Simulation summary

r²SCAN+U with the gap of HSE06, with independent particles run on Mg3Ni3MnO8 (R-3m) finished: film's extinction coefficient k at 248 nm = 0.54, film's refractive index n at 248 nm = 2.22
r²SCAN+rVV10 with the gap of HSE06, with independent particles run on Ag25Bi3O18 (P-3) finished: film's extinction coefficient k at 248 nm = 1.71, film's refractive index n at 248 nm = 2.42
r²SCAN+rVV10, with independent particles run on InSb4Te7 (P-3m1) finished: film's extinction coefficient k at 248 nm = 1.85, film's refractive index n at 248 nm = 0.79
r²SCAN, with independent particles run on Ni4SnAs3 (Imm2) finished: film's extinction coefficient k at 248 nm = 2.67, film's refractive index n at 248 nm = 1.85
r²SCAN, with independent particles run on YPd4AuAl2 (I4/mmm) finished: film's extinction coefficient k at 248 nm = 1.92, film's refractive index n at 248 nm = 1.69
r²SCAN+U with the gap of HSE06, with independent particles run on wolframite-type MgWO4 finished: film's extinction coefficient k at 248 nm = 0.13, film's refractive index n at 248 nm = 2.83
r²SCAN, with independent particles run on Ta4CN3 (Pm-3m) finished: film's extinction coefficient k at 248 nm = 1.21, film's refractive index n at 248 nm = 2.13
r²SCAN+rVV10, with independent particles run on Er5Co2Te2 (Cmcm) finished: film's extinction coefficient k at 248 nm = 2.05, film's refractive index n at 248 nm = 2.07